{"compound": "trigonal rubidium hafnium iodide (Rb₂HfI₆)", "space_group": "P-3m1", "method": "r²SCAN+rVV10", "formation energy from the elements [eV per atom]": -1.4}
{"compound": "monoclinic RbIBr₂", "space_group": "C2/m", "method": "r²SCAN+rVV10", "formation energy from the elements [eV per atom]": -1.0}
{"compound": "tetragonal calcium silver arsenide (CaAg₂As₂)", "space_group": "I4/mmm", "method": "DFT (r2SCAN)", "formation energy from the elements [eV per atom]": -0.5}
{"compound": "tetragonal Lu-Os compound Lu₂Os", "space_group": "I4/mmm", "method": "DFT (r2SCAN)", "formation energy from the elements [eV per atom]": -0.3}
{"compound": "Li6ZnSi3", "space_group": "P-6m2", "method": "r²SCAN+rVV10", "formation energy from the elements [eV per atom]": -0.2}
{"compound": "rhombohedral lithium palladium hydride (LiPdH₂)", "space_group": "R-3m", "method": "DFT (r2SCAN)", "formation energy from the elements [eV per atom]": -0.3}
{"compound": "orthorhombic K₃Y(BO₃)₂", "space_group": "Pnnm", "method": "DFT (r2SCAN)", "formation energy from the elements [eV per atom]": -2.7}
{"compound": "tetragonal lithium aluminum tin antimonide (LiAlSn₂Sb₄)", "space_group": "I-4", "method": "r²SCAN+rVV10", "formation energy from the elements [eV per atom]": -0.1}
{"compound": "trigonal Re₃B₂C", "space_group": "P3m1", "method": "DFT (r2SCAN)", "formation energy from the elements [eV per atom]": -0.3}
{"compound": "Lu3FeN4", "space_group": "Pmmm", "method": "DFT (r2SCAN)", "formation energy from the elements [eV per atom]": -1.5}
{"compound": "tetragonal lithium thallium aluminum sulfide (Li₂TlAlS₄)", "space_group": "I-4", "method": "hybrid DFT (HSE06)", "formation energy from the elements [eV per atom]": -1.1}
{"compound": "orthorhombic cesium lutetium oxide (CsLuO₂)", "space_group": "Ima2", "method": "DFT (r2SCAN)", "formation energy from the elements [eV per atom]": -2.8}